Computed values

When monoclinic Hf2MgN5Ta (space group Cm, No. 8) is calculated with DFT-HSE06, the calculated band gap is 2.9 eV.